DFT results

crystal  space group  case  theory  remark  result
reaction RuH* → Ru* + H* on Ru/Si-terminated CsCl-type RuSi(110)  -  -  harmonic transition-state theory on rev-vdW-DF2  this method missed its lab check on barriers  log10 of the forward rate constant in s⁻¹ (200 °C) 8.7; log10 of the forward rate constant in s⁻¹ (300 °C) 9.4; log10 of the forward rate constant in s⁻¹ (400 °C) 10.0; log10 of the backward rate constant in s⁻¹ (300 °C, per site at unit coverages) 11.3
thermal ALD of IrAl on Al/Ir-terminated IrAl(110) from IrF6, then Al(CH3)3  -  doses: 10 Pa for 2 s then 100 Pa for 10 s, with 5 s purges  a mean-field microkinetic model on optB88-vdW//rev-vdW-DF2 (worse than guessing on published processes)  this model missed its lab check; saturation is unsure, as dense layers rebuild the surface; no growth of IrAl, with solid C favoured; that may be false, as this functional puts deposition too far uphill; not yet steady; the outcome rests on a by-product's vapour pressure, which is very unsure  net Al growth per cycle (400 °C) -0.10 atoms/nm²; net Ir growth per cycle (400 °C) 0.00 atoms/nm²
Ti at the coincidence interface of Mo(110) with N-terminated TiN(111)  -  most stable site, one solute atom per 0.98 nm², matched at 14:13 surface cells, rotated by 0.8°, TiN strained by 0.2% and -2.7%  r2SCAN  an idealized interface, with no sites tried inside the TiN  shortest Ti-N distance from the solute 2.03 Å; shortest Ti-Mo distance from the solute 2.71 Å; Bader charge of the Ti solute 1.53 e; Voronoi volume of the Ti solute 13.2 Å³
e + ScO(OH) → O + Sc(OH)+ + 2e (dissociative ionization, gas phase)  -  -  CCSD(T)//ωB97X-D3(BJ)  not checked against measurements; a large triples correction  thermochemical threshold energy at 0 K 13.11 eV
one Mo atom on defect-free freestanding single-layer 1T-PtSe2  -  transition state for permeation through the layer  r2SCAN+rVV10  -  distance from the sheet's mid-plane 2.78 Å; Bader charge of Mo 0.76 e; shortest Mo-Se distance 2.48 Å; shortest Mo-Pt distance 2.86 Å; deformation energy of the sheet 0.54 eV
a-In-Ga-O (cation ratio In:Ga = 3:1)  -  O atom (bonded to 2 In and 1 Ga; 3.10 Å from the defect) at an O vacancy holding two H (charge 0; as two H on metals; the missing O was bonded to 1 In and 2 Ga; nearest metals Ga at 1.8 Å, In at 2.2 Å, Ga at 2.5 Å, Ga at 2.9 Å and Ga at 3.5 Å)  LAK on r2SCAN geometries  such values missed their lab check; a learned potential made the glass  quadrupole coupling C_Q of ¹⁷O -4.98 MHz
Hf0.5Zr0.5O2:Ti (Pca2₁, Ti on 6.25% of cation sites)  -  (111) epitaxial film, biaxial strain of +2%, alloy modelled by one Hf15Zr15Ti2O64 SQS, spatially uniform switching via a tetragonal structure  PBEsol  the same calculation in r2SCAN+rVV10 missed its lab check; real films switch at far lower fields  intrinsic coercive field from the path's steepest slope (forward) 10.1 MV/cm; intrinsic coercive field from the path's steepest slope (backward) 9.8 MV/cm
Rh(C2H5)F2* → RhF2* + C2H5* on Al/Rh-terminated RhAl(110)  -  -  RPBE//rev-vdW-DF2  this method puts whole depositions too far uphill  reaction energy (each species adsorbed separately) 0.55 eV
tetragonal (P42/nmc) ZrO2 with Sm on 6.25% of the cation sites and compensating vacancies on 1.56% of the O sites  -  stress-free, one quasi-random Zr30Sm2O63 cell  r2SCAN+rVV10  -  volume per cation site 33.89 Å³
the reaction Si(CH3)2(OC(CH3)(CHC(CH3)(O)))* → acac* + Si(CH3)2* on Mo(110)  -  acac: acetylacetonate  rev-vdW-DF2  -  O-Si distance in the transition state (breaking bond) 2.37 Å; magnitude of the transition state's imaginary frequency (rigid slab) 83 cm-1; net Bader charge on the adsorbate in the transition state -1.67 e; zero-point correction to the forward barrier -0.02 eV
bare (0001) face of cobalt  -  reaction SiMe2(NMe2)2 → C6H17N2Si* + H* (by C-H scission; SiMe2(NMe2)2 = bis(dimethylamino)dimethylsilane), supercell area of 0.84 nm²  r2SCAN+rVV10  this method missed its lab check on barriers; crowded by its periodic images  activation barrier (from the adsorbed state) 0.67 eV; transition-state energy (relative to the separated reactants) -0.75 eV
amorphous InGaZnO4 of low density (4.75 g/cm³)  -  O atom (bonded to 1 In and 2 Ga; 3.60 Å from the defect) at an O vacancy (charge 0; the missing O was bonded to 1 In, 1 Ga and 1 Zn; nearest metals In at 1.6 Å, Ga at 1.7 Å, Zn at 1.8 Å, In at 3.7 Å and Zn at 4.0 Å)  HSE06 on r2SCAN geometries  such values missed their lab check; a learned potential made the glass  quadrupole coupling C_Q of ¹⁷O 4.13 MHz
B1-phase AlN with Sc occupying 25% of cation sites  -  zero external stress, random alloy modelled by one Al36Sc12N48 SQS  PBEsol  the same calculation in r2SCAN+rVV10 missed its lab check  energy relative to the wurtzite phase 74.5 meV per formula unit
(Ca, Ti)-codoped AlN in the rocksalt structure (12.5% and 12.5% of cation sites, respectively)  -  zero external stress, random alloy modelled by one Al36Ca6Ti6N48 SQS  r2SCAN  not checked against measurements  lattice constant a 4.189 Å
wet-etch step in which HF in water breaks the Si-Ge bond of the SiGe cluster model SiHF2-GeH3  -  3 additional explicit H₂O, etchant at 1 mol L⁻¹, associative reaction path  LC-ωPBE-D3(BJ)/SMD//B3LYP-D4  this method missed its lab check  Gibbs energy of the reactant complex relative to the separated reactants (25 °C) 30.3 kJ/mol; Gibbs energy of the first intermediate relative to the separated reactants (adduct, 25 °C) 17.9 kJ/mol; Gibbs energy of the second transition state relative to the separated reactants (Si-Ge breaks, 25 °C) 83.2 kJ/mol; Gibbs energy of the second intermediate relative to the separated reactants (with the bond broken and a new group on the center, 25 °C) 66.0 kJ/mol; Gibbs energy of the third transition state relative to the separated reactants (2 H transfers, 25 °C) 76.1 kJ/mol; Gibbs energy of the product complex relative to the separated reactants (25 °C) -76.8 kJ/mol
bare TiN(100) slab  -  reaction [C6H6N]* + MoCp2H2 → H* + [C6H6N]MoH(C5H5)2 (MoCp2H2 = bis(cyclopentadienyl)dihydridomolybdenum) at a full inhibitor layer of aniline (bound by aniline → C6H6N* + ½ H2; 4.5 per nm²), 10 Pa gas pressure, 1.78 nm² cell  transition-state theory on r2SCAN+rVV10  not checked against measurements; from a constrained structure, not a true saddle; its electronic state is in doubt; with estimated vibrations  log10 of the prefactor of the reaction from the adsorbed state in s⁻¹ (250 °C) 12.3; log10 of the rate constant of the reaction from the adsorbed state in s⁻¹ (250 °C) -35.4
the gas-phase ion-pair formation e⁻ + MoSF3 → MoSF2⁺ + F⁻ + e⁻  -  -  CCSD(T)//ωB97X-D3(BJ)  not checked against measurements; some of this molecule's thresholds have a large triples correction  thermochemical threshold energy at 0 K 10.16 eV
an interstitial O2 molecule in amorphous In-Zn oxide (In:Zn = 1:2)  -  at a site beside a void where it rests at charge -1 as a superoxide ion, with O bonded to Zn at 2.08 Å, Zn at 2.15 Å, Zn at 2.49 Å, and O bonded to In at 2.22 Å, In at 2.47 Å, Fermi level at the conduction band minimum, against O2 gas  DD-PBE0  a learned potential made the glass; not checked against measurements, and a related check on crystals missed; without dispersion; one site in one model; includes a lasting rearrangement of the glass  formation energy (charge -1) 0.56 eV
wurtzite ZnO  P63mc  Pt on Zn's site, charge +1, spin 1/2, about Cs symmetry, nucleus: O with 3 Zn at 1.93 to 2.03 Å and 1 Pt at 2.03 Å, 2.03 Å from the atom with the most spin, mean of 2 alike  HSE06  -  isotropic ¹⁷O hyperfine coupling a -5.93 MHz; axial ¹⁷O hyperfine coupling b (A∥ = a + 2b) -8.47 MHz; quadrupole coupling eQVzz/h of ¹⁷O -3.87 MHz; field-gradient asymmetry η 0.51; net spin on the atom (in its Voronoi cell) 0.045 electrons; net s spin on the atom (in its PAW sphere) 0.001 electrons
gas-phase reaction GeF3Cl → GeF2Cl + F  -  -  a collision-limit estimate on r2SCAN-D4//PBE0-D3(BJ)  not checked against measurements  log10 of an upper bound on the high-pressure rate constant in s⁻¹ (200 °C) -37.3; log10 of an upper bound on the high-pressure rate constant in s⁻¹ (300 °C) -27.6; log10 of an upper bound on the high-pressure rate constant in s⁻¹ (400 °C) -20.9
Pca2₁ HfO2 with 6.25% La on cation sites, compensated by vacancies on 1.56% of O sites  -  (001)-oriented film, ε = -1% (biaxial), one Hf30La2O63 special quasirandom structure, monodomain, x1 along the long cell axis, x3 along P referenced to fluorite  r2SCAN  not checked against measurements  elastic constant C11 388 GPa; elastic constant C22 380 GPa; elastic constant C33 396 GPa; elastic constant C23 136 GPa; elastic constant C13 121 GPa; elastic constant C12 157 GPa
a Si vacancy near the interface of pseudomorphic Si0.75Ge0.25 on Si(001)  -  7.6 Å into the Si0.75Ge0.25 from interface 1, at a site bonded to 1 Ge + 3 Si  HSE06  one site in one model  net spin moment (charge state +1) 1 μB; shortest distance across the vacancy, Si-Ge (charge state +1) 3.01 Å; largest Hirshfeld spin of one atom, on Si (charge state +1) 0.40 μB
SiBr2N(CH3)2 adsorbed on the Si-terminated Mo3Si(110) surface  -  -  rev-vdW-DF2  -  net Bader charge on the adsorbate -0.56 e; work function change on adsorption (one adsorbate per 1.35 nm²) -0.21 eV; highest harmonic wavenumber of the adsorbate 3023 cm-1
sinoite (Si2ON2)  -  Si-site vanadium, Δμi = 0 for all elements, relative to the elemental phases  HSE06  a hybrid suits this metal reservoir poorly; not checked against measurements  formation energy with Fermi level in mid gap 1.40 eV; most stable charge with Fermi level in mid gap 0.00 e; formation energy with Fermi level at valence band top (charge +1) -0.22 eV; formation energy with Fermi level at valence band top (charge 0) 1.40 eV; formation energy with Fermi level at valence band top (charge -1) 4.71 eV; formation energy with Fermi level at valence band top (charge -2) 10.99 eV